Relaxed structures from a DFT study of Si on C's site near the interface of nitrided SiO2 on the polar faces of 4H-SiC

They can include metastable forms and reference structures, such as a clean host or a free molecule. Learned potentials proposed many of the starting structures, and made any amorphous part.

A periodic cell (C82H3N13O62Si123, charge +1, net moment 1 μB), relaxed in r2SCAN:
283
Lattice="11.0972 0 0 -0.4268 11.089 0 -0.4669 -0.38 26.8402" pbc="T T T"
C 7.994 0.704 0.541
C 2.033 2.062 0.716
C 3.296 7.293 0.699
C 0.217 7.953 0.695
C 10.137 2.943 0.796
C 6.35 6.517 0.759
N 5.015 1.379 0.922
C 1.224 5.061 0.862
N 8.387 8.788 0.887
N 5.417 9.568 0.865
N 2.46 10.252 0.942
N 10.553 10.973 0.898
N 7.106 3.61 0.972
N 4.204 4.286 0.972
N 9.262 5.826 1.008
Si 7.115 10.009 1.248
Si 9.738 1.138 1.303
Si 6.691 1.904 1.347
Si 5.039 7.855 1.279
Si 2.004 8.554 1.335
Si 10.057 9.292 1.296
Si 1.586 0.326 1.357
Si 3.767 2.59 1.356
Si 0.772 3.335 1.422
Si 8.787 4.138 1.43
Si 5.853 4.778 1.434
Si 2.955 5.516 1.422
Si 8.061 7.078 1.401
Si 4.151 10.76 1.356
Si -0.147 6.252 1.467
C 1.59 0.378 3.25
C 9.696 1.134 3.211
C 6.723 1.857 3.241
C 5.008 7.773 3.197
C 2.006 8.498 3.232
C 10.139 9.24 3.212
C 7.143 10.029 3.182
C 4.156 10.733 3.247
C 3.726 2.591 3.256
C 0.757 3.335 3.291
C 8.844 4.088 3.3
C 5.869 4.827 3.302
C 2.895 5.563 3.292
C -0.106 6.287 3.319
C 7.995 7.057 3.278
Si 8.851 10.487 3.841
Si 6.292 0.14 3.87
Si 3.301 0.869 3.884
Si 0.312 1.605 3.878
Si 8.421 2.352 3.884
Si 5.439 3.088 3.893
Si 2.466 3.827 3.905
Si 10.561 4.561 3.919
Si 7.57 5.328 3.917
Si 4.597 6.062 3.897
Si 1.605 6.786 3.902
Si 9.704 7.538 3.902
Si 6.715 8.298 3.852
Si 3.725 9.006 3.857
Si 0.735 9.739 3.87
C 6.296 0.135 5.775
C 3.307 0.87 5.782
C 0.314 1.607 5.774
C 8.429 2.349 5.782
C 5.448 3.09 5.786
C 2.463 3.828 5.792
C 10.566 4.568 5.803
C 7.574 5.322 5.801
C 4.597 6.06 5.788
C 1.606 6.788 5.796
C 9.707 7.535 5.793
C 6.716 8.281 5.764
C 3.73 9.001 5.769
C 0.744 9.734 5.773
C 8.854 10.477 5.754
Si 1.595 0.371 6.384
Si 9.706 1.107 6.387
Si 6.725 1.857 6.406
Si 3.743 2.596 6.402
Si 0.752 3.332 6.401
Si 8.85 4.082 6.399
Si 5.868 4.821 6.411
Si 2.893 5.555 6.399
Si -0.109 6.303 6.404
Si 7.997 7.047 6.409
Si 5.017 7.782 6.399
Si 2.027 8.511 6.41
Si 10.136 9.255 6.405
Si 7.147 9.995 6.397
Si 4.163 10.728 6.394
C 1.597 0.368 8.269
C 9.708 1.099 8.274
C 6.727 1.859 8.302
C 3.75 2.596 8.289
C 0.754 3.334 8.29
C 8.847 4.086 8.276
C 5.865 4.817 8.306
C 2.897 5.549 8.28
C -0.109 6.308 8.29
C 8.005 7.041 8.309
C 5.024 7.773 8.293
C 2.034 8.509 8.323
C 10.141 9.256 8.311
C 7.148 9.989 8.301
C 4.168 10.727 8.295
Si -0.098 -0.109 8.931
Si 8.004 0.625 8.927
Si 5.02 1.364 8.928
Si 2.05 2.076 8.883
Si 10.11 2.833 8.86
Si 7.15 3.59 8.924
Si 4.162 4.318 8.939
Si 1.185 5.091 8.885
Si 9.291 5.8 8.924
Si 6.297 6.54 8.933
Si 3.329 7.258 8.914
Si 0.315 8.02 8.944
Si 8.433 8.767 8.937
Si 5.441 9.49 8.932
Si 2.458 10.256 8.913
C 10.098 2.828 10.714
C 8.002 0.627 10.833
C 5.016 1.361 10.832
C 2.055 2.062 10.755
C 7.154 3.595 10.823
C 1.186 5.1 10.754
C 9.302 5.796 10.83
C 6.304 6.536 10.837
C 3.341 7.232 10.817
C 8.439 8.771 10.841
C 5.432 9.476 10.847
C 2.459 10.27 10.821
C -0.095 -0.103 10.852
C 4.161 4.313 10.857
C 0.321 8.02 10.897
Si 0.742 3.328 11.149
Si 2.102 8.517 11.304
Si 9.717 1.14 11.438
Si 6.718 1.875 11.435
Si 8.878 4.058 11.427
Si 8.02 7.033 11.428
Si 1.594 0.395 11.508
Si 3.72 2.582 11.46
Si 5.877 4.814 11.469
Si 2.861 5.519 11.493
Si -0.094 6.261 11.499
Si 5.019 7.741 11.484
Si 10.134 9.283 11.5
Si 7.137 9.993 11.451
Si 4.167 10.725 11.455
C 0.726 3.333 12.875
C 9.715 1.166 13.343
C 6.699 1.901 13.31
C 8.892 4.032 13.349
C 8.038 7.022 13.292
C 7.092 10.004 13.348
C 3.697 2.57 13.375
C 5.903 4.815 13.385
C 5.023 7.669 13.415
C 10.043 9.315 13.421
C 4.151 10.744 13.354
C 1.555 0.481 13.549
C 2.849 5.411 13.454
C -0.159 6.196 13.461
Si 2.018 8.488 13.555
Si 0.329 1.87 13.908
Si 8.407 2.359 13.931
Si 2.22 3.674 13.888
Si -0.406 4.356 13.892
Si 7.654 5.303 13.915
Si 6.284 0.211 13.957
Si 3.326 0.878 14.037
Si 5.42 3.121 13.994
Si 9.685 7.554 13.99
Si 6.781 8.22 13.979
Si 8.761 10.56 13.958
Si 4.563 5.928 14.071
Si 1.512 6.451 14.234
Si 0.512 9.926 14.235
Si 4.417 9.172 14.303
O 2.998 8.785 15.122
C 0.717 3.308 15.203
O 7.883 5.401 15.541
H 6.792 8.18 15.459
O 8.406 2.202 15.574
O 8.548 10.738 15.603
N 6.314 0.453 15.705
O 3.65 0.931 15.661
O 4.559 5.703 15.718
N 9.463 7.701 15.705
N 5.354 3.118 15.757
N 1.536 6.64 15.983
N 0.556 9.45 15.96
Si 7.937 0.777 16.223
Si 5.057 1.487 16.317
H 0.699 3.272 16.291
Si 1.868 8.333 16.334
Si 8.907 6.251 16.452
Si 4.989 4.502 16.756
O 10.249 5.363 16.794
Si 10.322 8.722 16.8
Si 0.503 6.141 17.282
O 2.68 8.486 17.696
O 7.938 0.882 17.797
O 3.87 3.929 17.823
O 6.084 5.163 17.763
O 8.175 6.752 17.767
O 0.039 7.653 17.75
O 4.905 1.537 17.929
O 9.572 9.557 17.957
Si 6.837 6.348 18.565
O 1.081 5.566 18.686
O 5.945 7.693 18.688
O 0.255 0.546 18.754
Si 3.949 2.589 18.756
O 2.469 1.959 18.899
Si 7.613 0.427 19.308
Si 2.49 8.847 19.279
O 2.06 10.397 19.302
O 6.045 10.356 19.326
Si 9.953 10.433 19.268
Si 1.688 0.7 19.505
Si 5.543 8.857 19.745
O 9.003 -0.142 19.868
O 3.947 8.79 19.944
O 7.407 5.843 19.977
O 1.463 7.811 19.996
O 7.355 1.786 20.131
Si 0.659 6.377 20.071
O 4.545 2.81 20.228
O 10.115 6.26 20.153
O -0.404 9.771 20.583
Si 8.781 5.549 20.789
O 8.897 3.92 20.883
O 1.39 0.841 21.103
O 6.207 8.459 21.152
Si 7.872 2.743 21.35
O 1.18 5.691 21.432
Si 5.083 2.637 21.744
Si 0.191 10.678 21.824
O 6.496 3.424 21.89
O 5.419 1.099 22.156
O 7.575 10.429 22.168
O 8.564 6.164 22.253
O 8.595 1.852 22.496
Si 6.58 9.216 22.519
O 10.508 0.091 22.746
O 3.943 3.139 22.755
O 1.248 9.928 22.797
Si 8.948 0.348 22.993
Si 1.28 5.808 23.038
O 5.277 9.827 23.244
Si 5.263 0.26 23.534
Si 7.711 6.628 23.523
O 2.345 6.943 23.459
O 7.303 8.176 23.476
O 1.805 4.394 23.586
O 6.388 5.708 23.675
O -0.118 6.162 23.748
O 3.7 0.256 23.865
Si 3.164 3.678 24.054
Si 2.027 10.376 24.157
O 8.621 0.025 24.563
O 4.593 7.33 24.709
O 6.135 0.877 24.774
O 4.186 4.692 24.789
Si 5.289 5.868 24.838
O 8.619 6.557 24.839
Si 2.997 7.547 24.8
O 2.58 9.083 24.927
O 1.491 0.138 25.127
O 2.643 2.541 25.078
Si 10.11 6.066 25.11
O -0.056 2.171 25.205
O 8.266 2.377 25.349
Si 7.598 0.874 25.508
O 9.974 4.48 25.458
Si 1.417 1.659 25.682
Si 9.731 2.921 25.817
O 2.523 6.722 26.124
O -0.286 7.153 26.128
O 6.133 5.859 26.21
H 0.799 4.688 26.611

A periodic cell (C82H3N13O62Si123, charge -2), relaxed in r2SCAN:
283
Lattice="11.0972 0 0 -0.4268 11.089 0 -0.4669 -0.38 26.8402" pbc="T T T"
C 7.996 0.709 0.535
C 2.032 2.067 0.714
C 6.352 6.524 0.746
C 3.301 7.289 0.682
C 0.224 7.954 0.671
C 10.139 2.949 0.791
N 5.414 9.573 0.848
N 5.019 1.389 0.906
C 1.229 5.062 0.855
N 8.383 8.797 0.871
N 2.462 10.255 0.927
N 10.556 10.977 0.89
N 7.101 3.616 0.954
N 4.204 4.293 0.962
N 9.267 5.827 0.986
Si 7.111 10.021 1.241
Si 9.738 1.149 1.304
Si 6.697 1.909 1.347
Si 5.037 7.862 1.27
Si 2.008 8.555 1.315
Si 10.059 9.292 1.287
Si 1.591 0.33 1.363
Si 3.769 2.592 1.357
Si 0.772 3.34 1.418
Si 8.786 4.138 1.425
Si 5.856 4.785 1.429
Si 2.955 5.524 1.421
Si 8.067 7.085 1.391
Si 4.152 10.769 1.357
Si -0.143 6.257 1.458
C 1.595 0.388 3.243
C 9.697 1.142 3.203
C 6.723 1.867 3.234
C 3.727 2.6 3.248
C 5.007 7.782 3.184
C 2.007 8.506 3.214
C 10.141 9.242 3.195
C 7.146 10.04 3.17
C 4.159 10.742 3.24
C 0.76 3.343 3.284
C 8.846 4.097 3.289
C 5.872 4.837 3.291
C 2.897 5.574 3.284
C -0.106 6.297 3.306
C 7.991 7.065 3.262
Si 6.719 8.307 3.845
Si 3.727 9.018 3.847
Si 8.86 10.493 3.834
Si 6.294 0.15 3.86
Si 3.305 0.878 3.872
Si 0.316 1.608 3.874
Si 8.424 2.363 3.869
Si 5.442 3.101 3.886
Si 2.474 3.839 3.901
Si 10.561 4.574 3.909
Si 7.574 5.34 3.905
Si 4.602 6.07 3.892
Si 1.606 6.796 3.887
Si 9.703 7.547 3.886
Si 0.736 9.751 3.858
C 8.865 10.492 5.742
C 6.305 0.15 5.766
C 3.318 0.885 5.772
C 0.328 1.622 5.766
C 8.44 2.364 5.768
C 5.46 3.105 5.775
C 2.474 3.847 5.784
C 10.574 4.584 5.789
C 7.584 5.336 5.789
C 4.606 6.077 5.781
C 1.613 6.803 5.781
C 9.714 7.549 5.778
C 6.722 8.295 5.754
C 3.739 9.015 5.757
C 0.754 9.747 5.758
Si 1.607 0.382 6.382
Si 9.718 1.123 6.379
Si 6.736 1.871 6.398
Si 3.756 2.614 6.393
Si 0.76 3.351 6.39
Si 8.859 4.096 6.392
Si 5.878 4.837 6.406
Si 2.9 5.576 6.4
Si -0.102 6.318 6.397
Si 8.005 7.062 6.402
Si 5.023 7.798 6.402
Si 2.035 8.525 6.399
Si 10.145 9.271 6.396
Si 7.156 10.01 6.388
Si 4.17 10.741 6.394
C 1.611 0.38 8.265
C 9.714 1.121 8.261
C 6.733 1.876 8.292
C 3.762 2.62 8.271
C 0.759 3.356 8.271
C 8.854 4.104 8.269
C 5.875 4.835 8.297
C 2.901 5.579 8.283
C -0.107 6.326 8.28
C 8.007 7.059 8.297
C 5.019 7.792 8.299
C 2.033 8.524 8.302
C 10.148 9.271 8.294
C 7.156 10.008 8.286
C 4.168 10.74 8.294
Si -0.095 -0.091 8.918
Si 8.012 0.642 8.923
Si 5.024 1.381 8.924
Si 2.06 2.105 8.86
Si 10.121 2.853 8.858
Si 7.158 3.607 8.926
Si 4.17 4.345 8.933
Si 1.187 5.112 8.883
Si 9.293 5.821 8.925
Si 6.301 6.56 8.93
Si 3.314 7.296 8.942
Si 0.324 8.039 8.946
Si 8.439 8.785 8.926
Si 5.45 9.51 8.932
Si 2.458 10.245 8.933
C 2.071 2.108 10.709
C 10.114 2.854 10.71
C 1.187 5.132 10.748
C -0.085 -0.081 10.818
C 8.014 0.646 10.821
C 5.021 1.382 10.82
C 7.164 3.613 10.823
C 4.17 4.352 10.843
C 9.3 5.817 10.831
C 6.307 6.559 10.826
C 8.439 8.791 10.818
C 5.443 9.5 10.834
C 2.451 10.236 10.846
C 3.306 7.291 10.856
C 0.319 8.041 10.87
Si 0.758 3.358 11.148
Si 1.629 0.438 11.444
Si 9.735 1.16 11.432
Si 6.729 1.886 11.435
Si 3.727 2.618 11.443
Si 8.893 4.077 11.438
Si 8.023 7.065 11.439
Si 7.151 10.014 11.446
Si 4.162 10.741 11.449
Si 5.889 4.839 11.467
Si 2.866 5.567 11.486
Si -0.098 6.303 11.496
Si 5.017 7.763 11.473
Si 2.023 8.515 11.463
Si 10.14 9.294 11.469
C 0.761 3.355 12.874
C 1.646 0.478 13.338
C 9.755 1.185 13.334
C 6.707 1.891 13.309
C 3.719 2.648 13.347
C 8.021 7.075 13.309
N 2.03 8.501 13.343
C 7.146 10.02 13.337
C 4.155 10.704 13.343
C 8.932 4.067 13.366
C 5.925 4.844 13.383
C 2.838 5.553 13.432
C 4.989 7.727 13.382
C 10.145 9.324 13.365
C -0.099 6.295 13.454
Si 6.28 0.157 13.939
Si 3.358 0.915 13.934
Si 0.401 1.834 13.891
Si 8.437 2.366 13.927
Si 2.242 3.761 13.891
Si -0.336 4.402 13.912
Si 7.677 5.343 13.915
Si 3.733 8.979 13.928
Si 5.446 3.142 13.978
Si 4.574 5.975 14.046
Si 9.696 7.618 13.988
Si 6.715 8.278 13.964
Si 8.851 10.567 13.959
Si 1.576 6.761 14.111
Si 0.71 9.895 14.061
C 0.786 3.301 15.194
H 6.696 8.267 15.445
O 7.92 5.427 15.542
O 3.594 8.795 15.532
O 3.671 0.994 15.565
O 8.405 2.185 15.574
O 8.55 10.724 15.597
N 6.318 0.407 15.686
N 5.4 3.109 15.747
O 4.549 5.674 15.693
N 9.468 7.77 15.71
N 1.592 6.897 15.868
Si 7.934 0.748 16.199
Si 5.072 1.465 16.261
H 0.78 3.265 16.283
Si 0.815 10.297 16.282
Si 8.972 6.288 16.421
Si 2.243 8.495 16.427
Si 4.98 4.478 16.728
O 10.364 5.434 16.661
Si 10.298 8.803 16.886
Si 0.583 6.292 17.171
O 7.927 0.837 17.786
O 3.859 3.87 17.794
O 6.051 5.154 17.759
O 8.215 6.672 17.769
O -0.048 7.644 17.818
O 4.9 1.484 17.881
O 2.824 8.145 17.913
O 9.396 9.418 18.15
Si 6.852 6.319 18.538
O 1.139 5.623 18.581
Si 3.928 2.515 18.702
O 5.972 7.673 18.708
O 0.227 0.432 18.851
O 2.466 1.842 18.873
Si 7.596 0.418 19.299
O 2.086 10.27 19.334
Si 2.545 8.72 19.388
O 6.047 10.326 19.364
Si 9.878 10.356 19.365
Si 1.707 0.573 19.499
Si 5.571 8.816 19.786
O 8.983 -0.058 19.947
O 7.398 5.792 19.96
Si 0.666 6.325 20.006
O 7.288 1.788 20.102
O 10.123 6.166 20.124
O 1.453 7.764 20.125
O 3.992 8.746 20.116
O 4.508 2.745 20.19
O -0.483 9.72 20.701
Si 8.775 5.51 20.766
O 8.867 3.88 20.9
O 1.455 0.75 21.11
O 6.307 8.416 21.163
Si 7.821 2.714 21.335
O 1.166 5.587 21.378
Si 5.04 2.591 21.705
O 6.442 3.397 21.872
Si 0.19 10.657 21.866
O 5.396 1.063 22.14
O 8.557 6.157 22.222
O 7.663 10.355 22.216
O 8.524 1.816 22.489
Si 6.629 9.174 22.539
O 3.894 3.093 22.712
O 10.544 0.181 22.778
O 1.221 9.889 22.851
Si 8.969 0.347 23.015
Si 1.263 5.767 22.979
O 5.316 9.808 23.224
O 2.316 6.913 23.416
Si 5.277 0.23 23.526
Si 7.718 6.578 23.516
O 7.292 8.123 23.526
O 1.793 4.372 23.575
O 6.402 5.649 23.663
O -0.127 6.134 23.704
O 3.719 0.2 23.876
Si 3.149 3.643 24.027
Si 2.033 10.34 24.186
O 8.643 0.028 24.584
O 4.578 7.278 24.614
O 6.155 0.865 24.75
O 4.197 4.641 24.744
Si 5.286 5.829 24.81
O 8.63 6.493 24.825
Si 2.986 7.495 24.764
O 2.585 9.032 24.929
O 2.633 2.509 25.052
Si 10.133 6.04 25.093
O 1.511 0.113 25.154
O -0.062 2.129 25.194
O 8.272 2.381 25.338
O 10.019 4.453 25.436
Si 7.608 0.876 25.52
Si 1.413 1.641 25.694
Si 9.744 2.905 25.823
O 2.551 6.673 26.098
O -0.276 7.148 26.093
O 6.108 5.865 26.188
H 0.811 4.687 26.606

A periodic cell (C82H3N13O62Si123, charge +3, net moment 1 μB), relaxed in r2SCAN:
283
Lattice="11.0972 0 0 -0.4268 11.089 0 -0.4669 -0.38 26.8402" pbc="T T T"
C 7.993 0.709 0.545
C 2.026 2.073 0.72
C 3.283 7.301 0.724
C 0.201 7.972 0.73
C 10.13 2.949 0.8
C 6.349 6.524 0.769
N 5.011 1.388 0.922
C 1.217 5.073 0.865
N 8.383 8.799 0.894
N 5.413 9.577 0.867
N 10.548 10.983 0.904
N 7.102 3.618 0.975
N 4.2 4.296 0.977
N 9.26 5.84 1.015
N 2.455 10.261 0.95
Si 7.111 10.019 1.243
Si 9.734 1.147 1.301
Si 6.688 1.912 1.34
Si 3.763 2.599 1.349
Si 5.035 7.864 1.271
Si 1.995 8.567 1.345
Si 10.049 9.308 1.31
Si 4.147 10.769 1.349
Si 1.581 0.336 1.352
Si 0.765 3.344 1.418
Si 8.783 4.147 1.424
Si 5.85 4.786 1.433
Si 2.949 5.523 1.424
Si 8.058 7.091 1.4
Si -0.15 6.263 1.476
C 1.588 0.388 3.249
C 9.694 1.143 3.213
C 6.721 1.865 3.24
C 5.006 7.782 3.195
C 2.001 8.51 3.241
C 10.132 9.254 3.224
C 7.14 10.039 3.183
C 4.154 10.742 3.245
C 3.724 2.598 3.255
C 0.754 3.342 3.292
C 8.843 4.098 3.298
C 5.868 4.834 3.304
C 2.892 5.569 3.296
C -0.109 6.294 3.328
C 7.994 7.067 3.28
Si 6.713 8.308 3.84
Si 3.725 9.016 3.844
Si 8.846 10.5 3.835
Si 6.289 0.149 3.861
Si 3.299 0.876 3.872
Si 0.311 1.612 3.869
Si 8.419 2.362 3.873
Si 5.438 3.096 3.882
Si 2.465 3.834 3.895
Si 10.559 4.567 3.911
Si 7.571 5.338 3.906
Si 4.596 6.07 3.887
Si 1.604 6.794 3.894
Si 9.702 7.548 3.895
Si 0.732 9.752 3.863
C 6.294 0.146 5.777
C 3.308 0.876 5.778
C 0.318 1.61 5.775
C 8.431 2.359 5.778
C 5.45 3.1 5.782
C 2.464 3.835 5.788
C 10.568 4.572 5.801
C 7.581 5.332 5.796
C 4.6 6.068 5.785
C 1.607 6.795 5.791
C 9.709 7.543 5.791
C 6.718 8.291 5.756
C 3.734 9.011 5.761
C 0.744 9.746 5.769
C 8.852 10.491 5.752
Si 1.603 0.376 6.374
Si 9.708 1.119 6.371
Si 6.727 1.87 6.388
Si 3.745 2.601 6.378
Si 0.755 3.336 6.38
Si 8.853 4.089 6.383
Si 5.878 4.831 6.387
Si 2.894 5.563 6.38
Si -0.107 6.307 6.384
Si 7.998 7.059 6.389
Si 5.022 7.791 6.376
Si 2.029 8.521 6.376
Si 10.134 9.267 6.378
Si 7.148 10.005 6.377
Si 4.161 10.734 6.381
C 1.615 0.369 8.285
C 9.713 1.115 8.274
C 6.733 1.876 8.297
C 3.755 2.6 8.273
C 0.76 3.331 8.28
C 8.856 4.093 8.275
C 5.886 4.831 8.291
C 2.901 5.556 8.277
C -0.105 6.309 8.282
C 8.006 7.055 8.301
C 5.03 7.786 8.279
C 2.034 8.515 8.285
C 10.142 9.267 8.287
C 7.154 9.999 8.29
C 4.166 10.73 8.303
Si 10.123 2.85 8.849
Si -0.093 -0.105 8.891
Si 8.003 0.635 8.894
Si 5.029 1.374 8.899
Si 2.059 2.091 8.865
Si 7.164 3.606 8.915
Si 4.19 4.321 8.883
Si 1.183 5.076 8.854
Si 9.285 5.812 8.896
Si 6.301 6.555 8.912
Si 3.327 7.287 8.867
Si 0.322 8.033 8.889
Si 8.44 8.778 8.912
Si 5.451 9.499 8.907
Si 2.462 10.223 8.91
C 10.119 2.844 10.73
C 1.186 5.073 10.747
C -0.081 -0.097 10.821
C 7.995 0.636 10.809
C 5.035 1.375 10.807
C 2.076 2.073 10.766
C 7.182 3.621 10.848
C 4.212 4.312 10.787
C 9.288 5.812 10.808
C 6.306 6.562 10.841
C 3.343 7.262 10.763
C 0.309 8.03 10.813
C 8.451 8.788 10.831
C 5.448 9.492 10.831
C 2.47 10.185 10.886
Si 0.749 3.314 11.201
Si 9.702 1.133 11.346
Si 2.919 5.53 11.314
Si 1.637 0.364 11.403
Si 6.735 1.897 11.425
Si 3.768 2.607 11.409
Si 8.912 4.093 11.443
Si -0.11 6.295 11.389
Si 8.022 7.06 11.427
Si 5.012 7.771 11.436
Si 2.033 8.404 11.415
Si 7.15 10.002 11.43
Si 4.191 10.745 11.413
Si 5.896 4.842 11.457
Si 10.155 9.282 11.452
C 0.752 3.274 13.026
C 2.897 5.542 13.173
C 9.701 1.135 13.282
C 6.751 1.94 13.308
C 3.765 2.659 13.329
C -0.053 6.364 13.298
C 8.03 7.081 13.311
C 7.129 10.019 13.331
C 4.19 10.811 13.299
C 9.004 4.116 13.409
C 5.923 4.883 13.446
C 4.938 7.775 13.431
C 10.166 9.318 13.396
C 1.651 0.413 13.479
Si 0.313 1.627 13.521
Si 1.712 6.942 13.59
Si 2.365 3.832 13.75
Si 6.322 0.222 13.937
Si 8.47 2.412 13.94
Si -0.219 4.585 13.915
Si 4.508 5.997 13.939
Si 3.388 0.966 13.986
Si 5.481 3.159 14.007
Si 7.705 5.365 13.957
Si 9.729 7.584 13.96
Si 6.734 8.29 13.982
Si 3.821 9.166 13.969
Si 8.812 10.53 13.952
Si 0.694 9.845 14.169
C 1.365 4.263 15.25
N 2.057 7.141 15.28
H 6.721 8.275 15.463
O 3.662 1.034 15.603
O 8.474 2.183 15.565
O 7.946 5.441 15.572
O 3.533 9.304 15.55
O 8.586 10.736 15.578
N 6.338 0.439 15.674
N 9.621 7.654 15.682
N 5.409 3.122 15.771
O 4.023 5.474 15.776
H 1.098 3.452 15.937
N 0.756 9.461 15.87
Si 2.211 5.637 16.097
Si 7.966 0.76 16.213
Si 2.234 8.578 16.223
Si 5.09 1.467 16.307
Si 8.972 6.273 16.509
Si 4.944 4.419 16.808
Si -0.522 8.619 16.752
O 10.226 5.308 16.97
O 5.994 5.329 17.606
Si 0.532 5.895 17.624
O 0.236 7.497 17.649
O 8.132 6.863 17.723
O 2.678 8.254 17.725
O 7.923 0.868 17.779
O 4.913 1.497 17.909
O 3.859 3.854 17.882
O 9.854 9.478 17.892
Si 6.79 6.445 18.519
O 5.865 7.756 18.668
O 2.449 1.847 18.843
Si 3.927 2.474 18.79
O 0.133 0.587 18.864
O 0.889 5.368 19.084
O 1.895 10.281 19.088
Si 7.581 0.355 19.282
Si 2.412 8.761 19.269
Si 9.95 10.341 19.265
O 5.897 10.411 19.291
Si 1.637 0.617 19.483
Si 5.45 8.906 19.747
O 8.455 10.618 19.711
O 7.335 5.856 19.906
O 1.39 7.77 20.046
O 3.854 8.816 19.971
O 7.448 1.709 20.131
O 4.501 2.707 20.251
Si 0.524 6.397 20.303
O 9.983 6.404 20.258
O -0.431 9.735 20.614
O 8.847 3.94 20.804
Si 8.676 5.564 20.793
O 1.502 0.712 21.097
O 6.168 8.523 21.125
Si 7.872 2.74 21.325
O 1.06 5.715 21.624
Si 5.056 2.635 21.78
O 6.475 3.42 21.817
Si 0.191 10.638 21.848
O 7.569 10.48 22.143
O 5.413 1.117 22.213
O 8.45 6.078 22.282
O 8.595 1.901 22.506
Si 6.582 9.256 22.498
O 10.504 0.15 22.702
O 3.921 3.2 22.763
O 1.194 9.874 22.859
Si 8.944 0.386 22.987
Si 1.234 5.831 23.207
O 5.285 9.833 23.26
O 7.322 8.197 23.418
Si 7.648 6.635 23.543
O 2.333 6.959 23.534
Si 5.242 0.251 23.573
O 1.765 4.411 23.722
O 6.304 5.749 23.68
O 3.671 0.234 23.86
O -0.175 6.218 23.851
Si 3.151 3.688 24.098
Si 1.997 10.368 24.192
O 8.612 0.037 24.549
O 6.11 0.864 24.816
O 4.162 4.699 24.846
O 4.576 7.355 24.82
Si 5.254 5.88 24.884
O 8.535 6.569 24.872
Si 2.982 7.573 24.867
O 2.569 9.106 24.995
O 1.456 0.143 25.143
O 2.664 2.508 25.087
O -0.057 2.205 25.208
Si 10.022 6.088 25.18
O 8.252 2.375 25.356
Si 7.59 0.872 25.512
O 9.917 4.493 25.488
Si 1.406 1.669 25.686
Si 9.714 2.927 25.821
O 6.138 5.838 26.229
O 2.468 6.732 26.162
O -0.352 7.178 26.174
H 0.787 4.705 26.613
